Calculated properties

compound & symmetry & theory & shear modulus (Hill average) [GPa] & Young's modulus (Hill average) [GPa] & elastic constant C11 [GPa] & elastic constant C12 [GPa] & elastic constant C13 [GPa] & elastic constant C33 [GPa] \\
\hline
Cd$_{2}$BiSbO$_{6}$ & R3, no. 146 & SevenNet-l3i5 (machine-learned potential) & 35.94 & 96.65 & 188.0 & 108.9 & 65.51 & 121.1 \\